Simulation summary

Within PW91, pyrite-type palladium diantimonide (remark: doubtful: it includes the strain energy of another functional's geometry) is found to have a heat of formation of -0.27 eV atom⁻¹. Within PBE, LiPt4Au2Cd [Pmmm] is found to have a heat of formation of -0.16 eV atom⁻¹. AgCu2Bi [F-43m] was studied in PBEsol, where its heat of formation equals 0.34 eV atom⁻¹. Within PBEsol, Au4Al5Sn3 [P-42m] (remark: doubtful: it includes the strain energy of another functional's geometry) is found to have a heat of formation of -0.31 eV atom⁻¹.